ScNbO4 (space group P-4m2), at 10 GPa; DFT-PBE; change in volume: -5.279 %